Calculations on a C atom (bonded to 3 H and C; 4.0 Å above the adsorbate-free surface's top heavy atom) of intact adsorbed iPrOH on bare NiAl(110) surface (surface concentration Γ = 1.08 nm⁻²) with r2SCAN ΔSCF on r2SCAN+rVV10 geometries (remark: not checked against measurements) yield an initial-state part of the C 1s shift (relative to C bonded to 3 H and C in gaseous iPrOH, a mean over 2 such atoms, after adding the adsorbate-free surface's work function) of 1.67 eV.